Computed values

Q: What does hybrid DFT (HSE06) give for In4GeTe4 (space group Pa-3)?
A: The computed band gap is 1.07 eV.

Task: estimate the HSEsol result for Cu16CdBe7SnSi7Te32 (space group P-42m).
Answer: volume 25.1 Å³/atom

Task: estimate the hybrid DFT (HSE06) result for LaV3O9 (space group P21/m).
Answer: computed band gap 4.34 eV

Q: What does r2SCAN+U give for Ca2MnCr2VO8 (space group Pc)?
A: The volume is 10.4 Å³/atom.

Q: What does DFT (r2SCAN) give for the Mn-Cu-In compound Mn2Cu2In3 (space group Pnma)?
A: The formation energy is 0.03 eV/atom.

Q: What does r2SCAN+U give for strontium iron oxide (Sr3Fe2O6) (space group R-3c)?
A: The density is 5.31 g/cm³ and the energy above competing phases is 61 meV/atom.

Q: What does hybrid DFT (HSE06) give for LiGaZrSn2Ta2O13 (space group C2221)?
A: The volume is 11.2 Å³/atom.

Q: What does r2SCAN+rVV10 give for Ag2HgGeSe3S (space group Cm)?
A: The volume is 24.9 Å³/atom.